DFT results

a collision-limit estimate on PBE0-D3(BJ) gives the gas-phase reaction AlH3(PH3) → AlH3 + PH3 (remark: not checked against measurements) a log10 of the upper-bound first-order rate constant (s⁻¹) in the high-pressure limit at 200 °C of 8.8, a log10 of the upper-bound first-order rate constant (s⁻¹) in the high-pressure limit at 300 °C of 10.1 and a log10 of the upper-bound first-order rate constant (s⁻¹) in the high-pressure limit at 400 °C of 10.9. LAK on r2SCAN geometries predicts that an O atom (bonded to 1 In, 1 Ga and 1 Zn; 3.49 Å from the defect) at interstitial H (charge -1; as H on metal; nearest metals In at 1.8 Å, Zn at 1.8 Å, Ga at 2.8 Å, In at 2.9 Å and Zn at 3.0 Å) in a-InGaZnO (In:Ga:Zn = 4:2:3) (remark: such values missed their lab check; a learned potential made the glass; usually not the lowest form at this charge) has a ¹⁷O quadrupole coupling constant (C_Q) of 5.08 MHz. r2SCAN-D4//ωB97X-D3(BJ) predicts that dissociative electron attachment to gas-phase AlCl(SH) producing AlCl⁻ and SH (remark: not checked against measurements) has a thermochemical threshold E_th(0 K) of 1.98 eV. PBE0-D3(BJ) gives the gas-phase reaction Ge(OEt)4 + H2S → Ge(OEt)3(SH) + EtOH (remark: not checked against measurements; the barrier from the reactants' complex may be much higher) a ΔH‡ (298 K), one step, relative to separated reactants of 58.2 kJ mol⁻¹ and an Eyring activation entropy of one step at 298 K and 1 bar, with separated reactants as reference of -162 J/(mol K). DFT-r2SCAN predicts that Pt7Cu in Fm-3m (r2SCAN structure) has a ρ₀λ figure of merit in the constant-mean-free-path approximation of 5.04 ×10⁻¹⁶ Ω m². r2SCAN+rVV10 predicts that the band of the O-H stretch of weakly hydrogen-bonded OH bonded to Ga and Si (one mode per cell) at the reacting site after the step O-H* + GaMe3 → O-GaMe2* + CH4 on OH-terminated α-cristobalite SiO₂(101) with 4.9 single Si-OH groups per nm² (lateral cell size 1.6 nm²) (remark: not checked against measurements; the product may have lower forms) has an IR intensity per cell with the field normal to the surface of 0.3 km/mol. LAK on r2SCAN geometries predicts that an O atom (bonded to 2 Ga and 1 Zn; 3.17 Å from the defect) at an O vacancy (charge +2; the missing O was bonded to 1 In, 1 Ga and 2 Zn; nearest metals Ga at 2.4 Å, In at 2.5 Å, Zn at 2.5 Å, Zn at 2.8 Å and Ga at 3.2 Å) in low-density non-crystalline InGaZnO₄ (mass density 5.53 g/cm³) (remark: such values missed their lab check; a learned potential made the glass) has a ¹⁷O quadrupole coupling constant (C_Q) of 4.76 MHz. transition-state theory on r2SCAN+rVV10 gives the reaction Hacac → C5H8O2* (in which the surface's Si-Si bond parts; Hacac = acetylacetone (enol)) on H-passivated Si(100)-2×1 with each dimer atom bonded to one H (10 Pa gas pressure, 1.18 nm² cell) (remark: this method missed its lab check on sticking probabilities; with estimated vibrations) a log10 of the prefactor of the reaction from the adsorbed state in s⁻¹ at 250 °C of 11.9 and a log10 k_fwd (k_fwd in s⁻¹, adsorbed reactant) at 250 °C of -2.0. ωB97X-D3(BJ) gives gaseous n-C4F9 (name: nonafluorobutyl radical) a least positive Hirshfeld spin population of any carbon atom of 0.01 and a highest Hirshfeld-partitioned spin population at a single C center of 0.65. ωB97X-D3(BJ) gives gaseous ZnEt(OSiMe3)⁺ (doublet, cation of: ethyl(trimethylsiloxo)zinc) a Hirshfeld charge q(Zn) of 0.62 e, a charge on the ethyl moiety from Hirshfeld population analysis of -0.09 e, a Hirshfeld charge on the trimethylsiloxo ligand of 0.47 e, a Zn Hirshfeld spin population of 0.01, a net Hirshfeld spin population (α − β) on CH2CH3 of 0.00 and a Hirshfeld spin population on the trimethylsiloxo ligand of 0.99. r2SCAN+rVV10 predicts that a surface Al atom (bonded to F and 3 O, and to C of the adsorbate; 1.4 Å below the adsorbate-free surface's top heavy atom) beside intact adsorbed AlEt3 on amorphous Al2O3 with 7.2 F per nm² (coverage 0.90 per nm²) (remark: one small patch, and a learned potential made the glass; the surface is metastable, as it has a lower form; partly dissociated, with a bond stretched by over 18%; a bond of the surface opens) has a length of the Al–F bond of 1.84 Å, a distance from Al to its nearest bonded O neighbour of 1.87 Å, a max. Al-O bond distance of 1.97 Å and a bond length between surface Al and adsorbate C of 2.00 Å. harmonic transition-state theory on rev-vdW-DF2 gives Hf–CH₂ bond cleavage in adsorbed Hf(CH₂), giving Hf* + CH₂*, on Hf/N-terminated HfN(100) (remark: this method missed its lab check on barriers; the program warned about an electronic state) a log10 k_fwd (s⁻¹) at 200 °C of -9.2, a log10 k_fwd (s⁻¹) at 300 °C of -5.4, a log10 k_fwd (s⁻¹) at 400 °C of -2.7 and a log10 of the reverse rate coefficient in s⁻¹ per surface site at 300 °C, for unit coverages of the reacting species of 8.7. r2SCAN+rVV10 predicts that wz-AlN:Ca,Si with 8.33% Ca and 8.33% Si as percentages of all cation sites ((0001) epitaxial film, 0% biaxial strain, alloy modeled by one Al₄₀Ca₄Si₄N₄₈ SQS) (remark: not checked against measurements) has a basal-plane static dielectric constant at fixed strain of 8.39 and a static dielectric constant parallel to c at constant strain, ε_∥^S of 9.95. ωB97X-D3(BJ) gives gaseous MoF5(NHtBu) (name: (tert-butylamido)pentafluoromolybdenum) a Hirshfeld charge q(Mo) of 1.04 e, a least positive Hirshfeld charge at a single F center of -0.24 e, a most positive Hirshfeld charge on a single F atom of -0.18 e and a Hirshfeld charge on the tert-butylamido ligand of 0.08 e. optB88-vdW//rev-vdW-DF2 gives the reaction Al(C2H5)Br* → AlBr* + C2H5* on Al/Sc-terminated Al3Sc(111) (remark: this method puts whole depositions too far uphill) a reaction energy with each species adsorbed separately of 0.38 eV. DFT-PBEsol predicts that a single W atom adsorbed at an A-type, square-microfaceted step of Pt(111) (remark: the adatom is metastable, as it's lower once it enters or rearranges the surface) has a first-neighbour Pt distance at the step foot of 2.44 Å, a Bader charge at the step's foot of 1.17 e and a Hirshfeld local magnetic moment magnitude at the bottom of the step of 0.00 μB. DFT-r2SCAN gives an O atom (bonded to 2 Ga and 2 Zn at 1.95 to 2.02 Å) in a-InGaZnO (In:Ga:Zn = 1:4:1) (pristine, quenched model 2) (remark: such values missed their lab check; a learned potential made the glass) a ¹⁷O quadrupole coupling constant (C_Q) of 3.09 MHz and a η (EFG) of 0.55. LAK on r2SCAN geometries gives a Ga atom (neighbours O at 1.82, 1.84, 1.86 and 1.89 Å; nearest metal Ga at 3.07 Å; 4.44 Å from the defect) at an O vacancy (charge +1; the missing O was bonded to 1 In and 2 Ga; nearest metals Ga at 1.7 Å, In at 1.8 Å, Ga at 2.8 Å, Zn at 3.3 Å and Ga at 3.4 Å) in a-InGaZnO (In:Ga:Zn = 1:2:1) (remark: not checked against measurements; a learned potential made the glass; the isotropic part lacks core polarization; this form is never the stable one in HSE06) a Ga-69 isotropic HFCC of 37.5 MHz, a smallest-magnitude principal value of the ⁶⁹Ga hyperfine tensor of 35.5 MHz, a ⁶⁹Ga hyperfine principal value (intermediate in magnitude) of 35.9 MHz and a principal ⁶⁹Ga HFCC (largest in magnitude) of 41.0 MHz. r2SCAN+rVV10 predicts that the reaction Hf(NMe2)4 → Hf(NMe2)3* + NMe2* (Hf(NMe2)4 = tetrakis(dimethylamido)hafnium) at a full inhibitor layer of ethanethiol (bound by EtSH → C2H5S* + ½ H2; 6.1 per nm²), less one molecule per cell, on clean (111) facet of Cu (lateral cell area: 1.48 nm²) (remark: not checked against measurements; from a constrained structure, not a true saddle) has an apparent barrier (transition state vs. separated reactants) of 1.73 eV and an energy barrier with respect to the adsorbed state of 2.51 eV. DFT-r2SCAN gives the Ga_Si defect in α-trisilicon tetranitride (Wyckoff 6c, CN = 4 (N), d_avg = 1.73 Å) (remark: this charge state isn't settled) a net atomic charge of Ga from Bader analysis, defect charge state -3 of 1.77 e. binary-encounter-Bethe (BEB) theory on Hartree-Fock orbitals with an ωB97M-V threshold predicts that gaseous Ru(CO)4 (name: tetracarbonylruthenium) (remark: not checked against measurements; Hartree-Fock's electronic state may differ from DFT's) has a total electron-impact ionization cross section at 70 eV of 15.0 Å², a total electron-impact ionization cross section at 100 eV of 15.3 Å², a total electron-impact ionization cross section at 200 eV of 13.1 Å², a total electron-impact ionization cross section at 500 eV of 8.21 Å² and a total electron-impact ionization cross section at 1000 eV of 5.11 Å². ωB97M-V/SMD//B3LYP-D4 gives the first transition state in the aqueous oxidation of the Si-Si bond of Si(SiH3)(OH)2-SiH3 (a cluster model of silicon) by peracetic acid with HF (3 further explicit waters, etchant at 1 mol/L, its parts already together, multistep oxidation; at this point: Si-O forms and H transfer) a Wiberg bond index of the Si–Si bond to the leaving group of 0.91, an intrinsic atomic orbital (IAO) charge on the Si center of 1.06 e, a leaving Si atom charge (IAO) of 0.32 e and a forming-bond Si–O Wiberg index of 0.23. DFT-HSE06 gives intermetallic La₃Sn₄ in Cmcm (structure optimized with r2SCAN, axes chosen so that c > b > a) a specific Sharvin conductance, (111) plane of 0.211 ×10¹⁵ S/m². r2SCAN+rVV10 predicts that the W/o-Hf₀.₅Zr₀.₅O₂/W stack in short circuit ((001)-oriented Pca2_1 film, (110)-oriented metal) (8 cation planes thick, ordered alloy, bcc W strained to fit the film, abrupt single-domain model, polarization counted from cubic fluorite, with W in place of all the outermost cations and 1 O added for each outermost cation at its top interface, polarized toward the top interface, planes counted from the interface that the polarization points away from) (remark: not checked against measurements) has a PDOS of cation plane 1 at the Fermi level of 0.11 per eV per cation, a PDOS of cation plane 2 at the Fermi level of 0.0068 per eV per cation, a PDOS of cation plane 3 at the Fermi level of 0.00036 per eV per cation, a PDOS of cation plane 4 at the Fermi level of 4.2e-05 per eV per cation, a PDOS of cation plane 5 at the Fermi level of 0.00024 per eV per cation and a PDOS of cation plane 6 at the Fermi level of 0.0029 per eV per cation. ωB97M(2) with measured sublimation enthalpies and rev-vdW-DF2's formation energy of the solid predicts that the reaction Ni(CH2CHCH2)2(g) + SiH3N(CH3)2(g) → NiSi(s) + 2 CH3CHCH2(g) + HN(CH3)2(g) (remark: the same calculation in ωB97M-V missed its lab check) has a reaction enthalpy at 298 K of -1.36 eV. harmonic transition-state theory on rev-vdW-DF2 gives AlF₃(ads) → AlF₂(ads) + F(ads) on the Mo(321) surface (remark: this method missed its lab check on barriers) a log10 k_fwd (s⁻¹) at 200 °C of 9.6, a log10 k_fwd (s⁻¹) at 300 °C of 10.2, a log10 k_fwd (s⁻¹) at 400 °C of 10.7, a log10 of the reverse rate coefficient in s⁻¹ per surface site at 300 °C, for unit coverages of the reacting species of 8.2 and a log10 of the reactive sticking probability at 300 °C of 0.0. B3LYP-D4/C-PCM gives the second transition state in the aqueous cleavage of the Si-Si bond of Si(GeH3)(SiH3)(OH)-SiH3 (a cluster model of SiGe) by HF (3 further explicit waters, etchant at 1 mol/L, associative path; at this point: Si-Si breaks and 2 H transfers) a Si–Si_LG distance (LG: leaving group) of 3.639 Å and a magnitude of the imaginary wavenumber of 52 cm-1. ωB97M-V/SMD//B3LYP-D4 gives the first intermediate in the aqueous cleavage of the Si-F bond of Si(OSiH3)3-F (a cluster model of fluorinated SiO2) by water (helped by H3PO4) (3 further explicit waters, etchant at 1 mol/L, associative path; at this point: adduct) a Si-F WBO (bond to leaving group) of 0.50, an intrinsic atomic orbital (IAO) charge on the Si center of 1.91 e and a leaving F atom charge (IAO) of -0.61 e. rev-vdW-DF2 predicts that H₂O adsorbate on the clean (111) surface of silver (adsorbed as the whole molecule, 0.87 per square nanometre) (remark: the same calculation in r2SCAN+rVV10 missed its lab check) has an adsorption energy (negative if bound) of -0.25 eV. rev-vdW-DF2 gives CH3N(CH2)NH2 adsorbed on Co(0001) (remark: this method missed its lab check) a ΔE_f (vs. CH₄(g), NH₃(g), H₂(g)) of 2.46 eV. DFT-r2SCAN gives the 20 non-hydroxyl O atoms (those within 4 Å of the defect) at an O vacancy holding two H (charge +2; as one H on metal and a hydroxyl; the missing O was bonded to 3 In; nearest metals In at 1.8 Å, In at 2.2 Å, In at 2.3 Å, In at 3.7 Å and In at 3.7 Å) in a-InGaO (In:Ga = 3:1) (remark: not checked against measurements; a learned potential made the glass; without the cell's charged background, about 0.2 eV higher per unit of positive charge) an average initial-state O 1s BE shift vs. the same atoms in the defect-free cell of 0.23 eV. optB88-vdW//r2SCAN+rVV10 gives the reaction HfCl4 → HfCl3* + Cl* at a full inhibitor layer of butylphosphonic acid (bound by BuPO3H2 + OH* → PC4H10O3* + H2O; 3.3 per nm²) on OH-terminated amorphous HfO₂ (6.7 OH nm⁻²) (lateral cell area: 1.19 nm²) (remark: not checked against measurements; one patch of a glass that a learned potential made) a ΔE, separated reactants → adsorbed products of -1.27 eV.